Calculated properties

We ran DFT (r2SCAN) on interstitial molecular O$_{2}$ in amorphous In$_{2}$O$_{3}$ (charge -2, as a peroxide ion, with O bonded to In at 2.11 Å, In at 2.19 Å, and O bonded to In at 2.26 Å, In at 2.26 Å) (remark: a learned potential made the glass; in a larger cell the conduction band may take its electrons) and found that its distance between the two bonded oxygen atoms is 1.470 Å, its highest harmonic wavenumber of the defect with the host atoms frozen is 881 cm^-1 and its ⟨q$_{Bader}$⟩ of those O atoms is -0.70 e. We ran ωB97X-D3(BJ) on gaseous SnMe3(tBu)⁺ (doublet, cation of: (tert-butyl)trimethyltin) and found that its minimum Sn–C distance between central atom and ligand is 2.109 Å, its maximum Sn–C distance (central atom to ligand) is 2.493 Å, its smallest angle subtended at tin by two bonded carbon atoms is 100 ° and its θ$_{max}$(C–Sn–C) is 117 °. When a substitutional silicon impurity at the arsenic site (SiAs) in monoclinic arsenic selenide in P2$_{1}$/c (site 4e (3 × Se, mean bond length 2.42 Å)) is calculated with r2SCAN+rVV10 with HSE06 band edges (remark: a charge may not be stable; this method missed its lab check on levels), the zero-phonon line for hole capture in charge state -1 is 1.20 eV, the d$_{FC}$ (hole capture, initial charge state -1) is 0.47 eV, the ⟨ħω⟩ (h⁺ capture, initial q = -1) is 25 meV, the HR factor S, lower limit (h⁺ capture, charge state -1) is 18.9, the classical barrier for nonradiative hole capture in charge state -1 is 0.28 eV and the free-to-bound emission linewidth at 300 K (hole capture in charge state -1) is 0.38 eV. When an inhibitor layer of diethyl disulfide (bound by Et2S2 → 2 C2H5S*) on bare molybdenum(110) (1.54 nm² supercell) is calculated with RPBE//r2SCAN+rVV10 (remark: r2SCAN+rVV10 missed its lab check on layers' densities and losses), the reaction energy per added molecule from 0 to 0.7 per nm² is -3.93 eV, the reaction energy per added molecule from 0.7 to 1.3 per nm² is -3.74 eV, the reaction energy per added molecule from 1.3 to 2 per nm² is -3.10 eV, the reaction energy per added molecule from 2 to 2.6 per nm² is -1.80 eV and the reaction energy per added molecule from 2.6 to 3.3 per nm² is -0.28 eV. We ran LAK on r2SCAN geometries on an O atom (bonded to 1 In, 1 Ga and 1 Zn at 1.84 to 2.07 Å) in InGaZnO$_{4}$ in a low-density amorphous state at 5.24 g/cm³ (defect-free, melt-quenched sample 8) (remark: such values missed their lab check; a learned potential made the glass) and found that its C_Q(¹⁷O) is 4.30 MHz. We ran transition-state theory with Eckart tunneling on PBE0-D3(BJ)//ωB97X-D3(BJ) on the gas-phase reaction Ru(EtCp)(dmpd) + C6H5OH → Ru(OC6H5)(EtCp) + Hdmpd (second reactant: a molecular model of a phenolic hydroxyl; surface modeled: an oxidised carbon mask, or a resist; Hdmpd: 2,4-dimethyl-1,3-pentadiene, dmpd: 2,4-dimethylpentadienyl) (remark: not checked against measurements; part of the path wasn't followed, so the barrier may be higher) and found that its log10 of the high-pressure-limit rate constant (cm³ molecule⁻¹ s⁻¹) at 100 °C is -28.0, its log10 of the high-pressure-limit rate constant (cm³ molecule⁻¹ s⁻¹) at 200 °C is -23.8, its log10 of the high-pressure-limit rate constant (cm³ molecule⁻¹ s⁻¹) at 300 °C is -22.0 and its log10 of the high-pressure-limit rate constant (cm³ molecule⁻¹ s⁻¹) at 400 °C is -21.1. We ran rev-vdW-DF2 on CH$_{3}$CCH adsorbed on the Ru(0001) surface (remark: this method missed its lab check on binding energies) and found that its adsorption Gibbs free energy ΔG$_{ads}$(T, p) at T = 200 °C and p = 10 Pa, harmonic approximation is -1.85 eV, its adsorption Gibbs free energy ΔG$_{ads}$(T, p) at T = 300 °C and p = 10 Pa, harmonic approximation is -1.59 eV and its adsorption Gibbs free energy ΔG$_{ads}$(T, p) at T = 400 °C and p = 10 Pa, harmonic approximation is -1.33 eV. We ran HSE06 (relaxed in HSE06) + transition-state theory with r2SCAN prefactors on interstitial hydrogen in amorphous indium gallium oxide (In:Ga = 1:1) (averaged over samples) (remark: a learned potential made the glass; the activation energy is too high, to judge by measurements) and found that its base-10 logarithm of the defect diffusivity in cm²/s at 100 °C in the +1 charge state is -20.2, its base-10 logarithm of the defect diffusivity in cm²/s at 200 °C in the +1 charge state is -16.1, its base-10 logarithm of the defect diffusivity in cm²/s at 300 °C in the +1 charge state is -13.4 and its base-10 logarithm of the defect diffusivity in cm²/s at 400 °C in the +1 charge state is -11.6. We ran one-shot HSE06 on r2SCAN+rVV10 orbitals and geometries on an unsupported (101) nanosheet comprising 10 cationic layers of t-HfO$_{2}$ (P42/nmc) (indices defined for lattice constants 3.6, 3.6, 5.2 Å, nothing adsorbed) (remark: not checked against measurements; the k-mesh can miss a band edge) and found that its electron affinity (EA) based on the bulk conduction band edge, averaged over the top and bottom surfaces is 1.98 eV. We ran r2SCAN+rVV10 on the reaction SiPh(OMe)3 → C9H13O3Si* + H* (by C-H scission, with the H going to the surface's N; SiPh(OMe)3 = trimethoxy(phenyl)silane) on bare TiN(100) (1.16 nm² cell) (remark: this method missed its lab check on barriers) and found that its transition-state energy referenced to the reactants at infinite separation is -1.07 eV. We ran optB88-vdW//rev-vdW-DF2 on an overlayer of NH on Al-terminated Al$_{3}$Ta(110) (surface cell area 1.4 nm²) (remark: not checked against measurements; lies above a mixture of thinner and denser layers in rev-vdW-DF2) and found that its E$_{f}$ per adsorbate at 6.5 nm⁻² (average, referenced to NH$_{3}$(g) and H$_{2}$(g)) is -0.77 eV. When Si$_{3}$Ge in the P-4m2 structure with 2.08% substitution of Ge by Al (2.5×10²⁰ cm⁻³) (ordered alloy, periodic dopants in charge state q = 0, undoped lattice parameters from r2SCAN, w/o SOC) is calculated with TASK on r2SCAN geometries (remark: not checked against measurements), the VBM shift upon doping, with host-core alignment is 0.059 eV, the Bloch character retained by the valence band edge is 93 %, the atom-projected weight of Al at the valence band edge E$_{V}$ is 1.5 %, the shift of the conduction band minimum on doping, referenced to the host atomic cores is 0.029 eV, the unfolded spectral weight of the conduction band minimum is 99 % and the aluminum character of the conduction band edge is 0.4 %. When hydrogen diffusing interstitially in Ni$_{2}$Si (dinickel silicide) in Pnma is calculated with DFT (r2SCAN) (remark: not checked against measurements; reaching this path from the most stable site may cost more), the diffusion barrier along [010] without ZPE correction is 0.43 eV and the zero-point-corrected activation energy for migration in the [010] direction is 0.45 eV. We ran DFT (PBEsol) on the band of the bend of GeH bonded to three Si (2 modes per cell) at the reacting site before the step H* + H* → H2(g) (at two bonded surface atoms (Si-H and Ge-H)) on hydrogen-terminated Si(110) surface (cell area 1.3 nm²) (remark: not checked against measurements; rough, from few k-points) and found that its sum of the two in-plane components of the infrared intensity per cell is 340 km/mol. When the gas-phase reaction SiMe2(NMe2)2 + H2O → SiMe2(NMe2)(OH) + HNMe2 is calculated with transition-state theory on CCSD(T)//PBE0-D3(BJ) (remark: not checked against measurements; the barrier from the reactants' complex may be much higher), the log10 of the pseudo-first-order rate constant in s⁻¹ at 100 Pa of co-reactant and 200 °C is -8.0, the log10 of the pseudo-first-order rate constant in s⁻¹ at 100 Pa of co-reactant and 300 °C is -6.3 and the log10 of the pseudo-first-order rate constant in s⁻¹ at 100 Pa of co-reactant and 400 °C is -5.0. We ran HSE06-D3(BJ)//r2SCAN+rVV10 on the reaction OH* + aniline → NHPh* + H2O on OH/NH-covered β-Si$_{3}$N$_{4}$(0001), with 6.0 OH nm⁻² and 6.0 NH nm⁻² (1.50 nm² supercell) (remark: not checked against measurements; the slab has a lower form) and found that its E(adsorbed products) − E(separated reactants) is 0.24 eV, its E(separated products) − E(separated reactants) is 0.70 eV, its reaction energy from the separated reactants to the separated products, with the surface annealed is 0.28 eV and its reaction energy for desorption of the gaseous product is 0.46 eV. When monoclinic tantalum trisulfide (r2SCAN cell and atomic positions, with c > a > b) is calculated with r2SCAN + Boltzmann transport with a constant mean free path (remark: not checked against measurements; without dispersion, so weakly bound layers or chains may lie too far apart), the [ρ(B) − ρ(0)]/ρ(0) (orbital, B ⊥ J, mean of three axes, Bλ = 100 T nm) is 2.3 %, the [ρ(B) − ρ(0)]/ρ(0) (orbital, B ⊥ J, mean of three axes, Bλ = 1000 T nm) is 150 %, the longitudinal orbital MR ratio [ρ(B) − ρ(0)]/ρ(0) at Bℓ = 100 T nm, three-axis mean is 0.68 % and the longitudinal orbital MR ratio [ρ(B) − ρ(0)]/ρ(0) at Bℓ = 1000 T nm, three-axis mean is 25 %. We ran DFT (r2SCAN) on an N(Si)2 dangling-bond defect near the Si(001)/Si$_{3}$N$_{4}$ interface (within non-crystalline Si$_{3}$N$_{4}$, 3.1 Å from interface no. 1) (remark: one site in one model; shallow levels aren't counted) and found that its stable charge state throughout the Si band gap is -1 e. We ran hybrid DFT (HSE06) on Ga-doped wurtzite Al$_{0.75}$Sc$_{0.25}$N with Ga on 16.7% of cation sites (zero stress, single Al$_{28}$Sc$_{12}$Ga$_{8}$N$_{48}$ SQS, monodomain state) (remark: not checked against measurements) and found that its elastic stiffness C$_{11}$ is 327 GPa, its elastic stiffness C$_{12}$ is 146 GPa, its elastic stiffness C$_{13}$ is 126 GPa, its elastic stiffness C$_{33}$ is 259 GPa and its elastic stiffness C$_{44}$ is 102 GPa. We ran HSE06 on r2SCAN geometries (VASP) on interstitial Na at the coherent twin boundary on (111) in GaAs in F-43m (a rotation twin, charge +1, relative to its lowest site in the bulk on the polar fault's lower-energy side) (remark: not checked against measurements; uncertain by about 0.005 eV from the potential step across the fault) and found that its defect site energy at a distance of 0.1 Å from the central plane of the fault in the anion-face direction (coordination: 3 As, 3 Ga) is -0.438 eV. We ran DFT-LDA on Zn-Hf co-doped wurtzite Al$_{0.75}$Sc$_{0.25}$N with 2.08% Zn and 2.08% Hf on the cation sites (zero stress, single Al$_{34}$Sc$_{12}$HfZnN$_{48}$ SQS, monodomain state) (remark: not checked against measurements) and found that its elastic stiffness C$_{11}$ is 319 GPa, its elastic stiffness C$_{12}$ is 154 GPa, its elastic stiffness C$_{13}$ is 137 GPa, its elastic stiffness C$_{33}$ is 227 GPa and its elastic stiffness C$_{44}$ is 99 GPa. When gaseous AlMe(NMe3) (name: methyl(trimethylamine)aluminium) is calculated with ωB97M-V without VV10//ωB97X-D3(BJ), the μ$_{tot}$ is 4.76 D. When a substitutional aluminum impurity at the cobalt site (AlCo) in CoSi (cobalt monosilicide) in P2$_{1}$3 is calculated with RPBE + defect scattering theory (remark: not checked against measurements; only the initial slope, as a whole at.% may add far less; may not be converged with the cell's size), the dilute-limit defect resistivity per at.% is 1290 μΩ cm per at.%. When the gas-phase reaction HfCpCl3 + HOSiH2OSiH2OH → Hf(OSiH2OSiH2OH)Cl3 + CpH (second reactant: a molecular model of a pair of neighbouring silanols; surface modeled: silica) is calculated with ωB97X-D3(BJ) (remark: the new group bends back onto the metal, which a surface may not allow), the Hf-O distance (new bond, first product) is 1.93 Å, the Mayer bond order of the new Hf-O bond in the first product is 1.04 and the Hirshfeld charge of Hf in the first product is 0.69 e.